Q: What does hybrid DFT (HSE06) give for monoclinic HfSnS2Se2 (C2/m, No. 12) (remark: doubtful: it includes the strain energy of another functional's geometry)?
A: The energy of formation is -1.0 eV per atom.

Task: estimate the DFT (r2SCAN) result for ZnPt2In (Pmm2).
Answer: energy of formation -0.5 eV per atom

Q: What does hybrid DFT (HSE06) give for monoclinic Ni2NbPO7 (Cm, No. 8) (remark: not the ground state)?
A: The energy of formation is -2.2 eV per atom.

Task: estimate the DFT (r2SCAN) result for triclinic ZnGa2STeSe2 (P1, No. 1).
Answer: energy of formation -0.7 eV per atom

Task: estimate the DFT (LDA) result for Na4H4TeS3 (Cm) (remark: doubtful: it includes the strain energy of another functional's geometry).
Answer: energy of formation -0.5 eV per atom

Task: estimate the DFT (LDA) result for tetragonal TiRuPdGa (I-4m2, No. 119).
Answer: energy of formation -0.7 eV per atom

Q: What does DFT-PBEsol give for cubic Ti4Pt4SnSi3 (P-43m, No. 215)?
A: The energy of formation is -0.9 eV per atom.

Task: estimate the r²SCAN+D3(BJ)-ATM result for monoclinic Bi2Se2ICl (Cm, No. 8).
Answer: energy of formation -0.7 eV per atom

Task: estimate the DFT (r2SCAN) result for rhombohedral PbSn4Te5 (R-3m, No. 166).
Answer: energy of formation -0.3 eV per atom

Task: estimate the hybrid DFT (HSE06) result for Sc3AgGa5 (P-62m).
Answer: energy of formation -0.6 eV per atom

Task: estimate the optB88-vdW result for rhombohedral GaIn4As3Bi2 (R3m, No. 160) (remark: doubtful: it includes the strain energy of another functional's geometry).
Answer: energy of formation -0.1 eV per atom

Q: What does DFT (r2SCAN) give for rhombohedral AgAuSn (R-3m, No. 166)?
A: The energy of formation is 0.0 eV per atom.

Q: What does RPA@r²SCAN give for rhombohedral TiSi5C6 (R3, No. 146)?
A: The energy of formation is -0.2 eV per atom.

Q: What does rev-vdW-DF2 give for MgCaPt2Al2 (P-3m1) (remark: doubtful: it includes the strain energy of another functional's geometry)?
A: The energy of formation is -0.9 eV per atom.

Task: estimate the PET-OMat-S (machine-learned potential) result for trigonal InAl3P3As (P3m1, No. 156).
Answer: energy of formation -0.5 eV per atom

Q: What does SevenNet-0 (machine-learned potential) give for monoclinic KMgCuS2 (P2/c, No. 13)?
A: The energy of formation is -1.0 eV per atom.

Task: estimate the SOGGA result for trigonal Ta2Zr2CN (P3m1, No. 156).
Answer: energy of formation -0.9 eV per atom

Q: What does hybrid DFT (HSE06) give for tetragonal RbHgF (P4/nmm, No. 129) (remark: doubtful: it relaxed to a cell whose proportions differ from the given one's by over 8%)?
A: The energy of formation is -1.8 eV per atom.

Q: What does DFT-PBEsol give for chalcopyrite ZnSnP2?
A: The energy of formation is -0.2 eV per atom.
Measurements on it find a formation enthalpy of -86.6 kJ/mol.

Task: estimate the hybrid DFT (HSE06) result for ZnGaAlS2O2 (C2).
Answer: energy of formation -1.5 eV per atom

Q: What does SCAN give for Ba2IrH5 (I4mm) (remark: doubtful: it includes the strain energy of another functional's geometry)?
A: The energy of formation is -0.7 eV per atom.

Task: estimate the r²SCAN+rVV10 result for tetragonal TaNiGa (I4mm, No. 107).
Answer: energy of formation -0.3 eV per atom

Q: What does PET-MAD-S 1.6 (machine-learned potential) give for rhombohedral BaSrPCl (R3m, No. 160)?
A: The energy of formation is -2.0 eV per atom.

Q: What does DFT-PBEsol give for Ga4PAs2Sb (R3m)?
A: The energy of formation is -0.2 eV per atom.

Q: What does PET-OMAD-S (machine-learned potential) give for RbTlIn2Cl4 (P2/m)?
A: The energy of formation is -1.1 eV per atom.

Q: What does hybrid DFT (HSE06) give for tetragonal KNaAl2Si2 (P4mm, No. 99) (remark: doubtful: it includes the strain energy of another functional's geometry)?
A: The energy of formation is -0.1 eV per atom.

Task: estimate the hybrid DFT (HSE06) result for rhombohedral Zn4S2SeTe (R3m, No. 160).
Answer: energy of formation -0.8 eV per atom

Q: What does DFT (LDA) give for Al7As5Sb2 (I-4m2) (remark: doubtful: it includes the strain energy of another functional's geometry)?
A: The energy of formation is -0.4 eV per atom.

Task: estimate the hybrid DFT (HSE06) result for Mg2Y2AgAu3 (I4mm).
Answer: energy of formation -0.6 eV per atom

Task: estimate the hybrid DFT (HSE06) result for orthorhombic W3Mo (Cmmm, No. 65) (remark: doubtful: it includes the strain energy of another functional's geometry).
Answer: energy of formation 0.0 eV per atom

Task: estimate the DFT-PBEsol result for monoclinic Au6As3Te2Se (Cm, No. 8).
Answer: energy of formation 0.0 eV per atom

Task: estimate the hybrid DFT (HSE06) result for orthorhombic Rb2PbSb2 (Ibam, No. 72).
Answer: energy of formation -0.3 eV per atom